{"formula": "TiVF6", "sg": "P312", "case": "element: V", "xc": "r2SCAN+U (U by linear response)", "r2SCAN+U band gap (own U, no V) [eV]": 3.22}
{"formula": "vanadium technetium fluoride (VTcF6)", "sg": "R-3", "case": "element: V", "xc": "r2SCAN+U (U by linear response)", "r2SCAN+U band gap (own U, no V) [eV]": 3.56}
{"formula": "copper manganese telluride (Cu2MnTe2)", "sg": "C2/m", "case": "element: Mn", "xc": "r2SCAN+U (U by linear response)", "r2SCAN+U band gap (own U, no V) [eV]": 0.48}
{"formula": "sodium mercury molybdenum fluoride (Na2HgMoF4)", "sg": "I4/m", "case": "element: Mo", "xc": "r2SCAN+U (U by linear response)", "r2SCAN+U band gap (own U, no V) [eV]": 2.57}
{"formula": "Ba2Mn3As4", "sg": "Amm2", "case": "element: Mn", "xc": "r2SCAN+U (U by linear response)", "r2SCAN+U band gap (own U, no V) [eV]": 0.32}
{"formula": "K2Ni2CoF9", "sg": "P3m1", "case": "element: Co", "xc": "r2SCAN+U (U by linear response)", "r2SCAN+U band gap (own U, no V) [eV]": 3.04}